DFT-r2SCAN gives carbon interstitial at the 90° Shockley partial in Si (silicon) (Fd3̄m) (Burgers vector 1/6⟨112⟩, line along ⟨110⟩, glide plane (111), core structure: glide set, with the single-period reconstruction, one defect per 15.4 Å of line) (remark: not checked against measurements) a 0/-1 charge-state transition energy at the dislocation core, referenced to the bulk valence band edge of 0.47 eV, a bulk defect level (+1/0) above Ev of 0.12 eV and a bulk defect level (0/-1) above Ev of 0.69 eV.

DFT-r2SCAN predicts that Mn_Ga substitutional defect at a 30° Shockley partial with As core in GaAs (gallium(III) arsenide) (F4̄3m) (Burgers vector 1/6⟨112⟩, line along ⟨110⟩, glide plane (111), core structure: glide set, with its core atoms paired along the line, one defect per 16.0 Å of line) (remark: not checked against measurements) has a bulk defect level (0/-1) above Ev of 0.11 eV.

DFT-r2SCAN gives N on C's site at the C core of the basal 90° Shockley partial in SiC (P63mc) (4H polytype, Burgers vector 1/3⟨1-100⟩, line along ⟨11-20⟩, glide plane (0001), core structure: glide set, with the double-period reconstruction, one defect per 12.3 Å of line) (remark: not checked against measurements) a +1/0 charge-state transition energy at the dislocation core, referenced to the bulk valence band edge of 1.27 eV and a 0/-1 charge-state transition energy at the dislocation core, referenced to the bulk valence band edge of 1.45 eV.